Simulation summary

Formula & Space group & Method & Remark & Result \\
\hline
Ga$_2$AlSb$_3$ & I-4m2 & r2SCAN+SOC & The undoped crystal's own electrons and holes change the coefficient by 10 μV/K or more up to 10¹⁹ per cm³ at 900 K, and the second set's often at heavier doping and lower temperature too. Those values hang on the gap, and on giving electrons and holes the same relaxation time. r2SCAN usually makes a gap too narrow. HSE06 gives these bands a gap of 0.96 eV & a-axis Seebeck coefficient α$_a$ (undoped, T = 600 K) -335 μV K⁻¹; a-axis Seebeck coefficient α$_a$ (undoped, T = 900 K) -242 μV K⁻¹; intrinsic Seebeck coefficient along the c axis at 600 K -225 μV K⁻¹; intrinsic Seebeck coefficient along the c axis at 900 K -148 μV K⁻¹ \\
cubic Ag2O & Pn-3m & HSE06+SOC & - & Seebeck coefficient at zero doping and T = 600 K -305 μV K⁻¹; Seebeck coefficient at zero doping and T = 900 K -250 μV K⁻¹ \\
Sb2AsS2 & C2/m & r2SCAN+SOC & The undoped crystal's own electrons and holes change the coefficient by 10 μV/K or more up to 10¹⁸ per cm³ at 600 K and up to 10¹⁹ at 900 K, and the second set's often at heavier doping and lower temperature too. Those values, of which some even have their sign reversed, hang on the gap, and on giving electrons and holes the same relaxation time. r2SCAN usually makes a gap too narrow. HSE06 gives these bands a gap of 0.59 eV & Seebeck coefficient at zero doping and T = 300 K -189 μV K⁻¹; Seebeck coefficient at zero doping and T = 600 K -117 μV K⁻¹; Seebeck coefficient at zero doping and T = 900 K -101 μV K⁻¹ \\
Hg3AsS4Cl & P63mc & r2SCAN+SOC & - & Seebeck coefficient at zero doping and T = 900 K -659 μV K⁻¹ \\